First-principles data

1. beta-Ga2O3 (C2/m), Re atom occupying a Ga lattice site (ReGa), charge +1, spin 3/2, on the Ga site with 6 O at a mean 2.00 Å, about Cs symmetry, nucleus: Ga with 4 O at 1.83 to 1.86 Å, 3.39 Å from the atom with the most spin, mean of 2 alike: r²SCAN on HSE06 geometries e²qQ/h for ⁶⁹Ga 16.5 MHz, spin density integrated over the atom's Voronoi cell 0.008 electrons
2. wurtzite GaN (P63mc), Sn on Ga's site next to a vacancy of Ga, charge +1, spin 3/2, about Cs symmetry, nucleus: Ga with 4 N at 1.93 to 1.95 Å, 3.91 Å from the atom with the most spin: DD-PBE0 on HSE06 geometries (remark: the ground state is unsure) e²qQ/h for ⁶⁹Ga 12.7 MHz, spin density integrated over the atom's Voronoi cell -0.002 electrons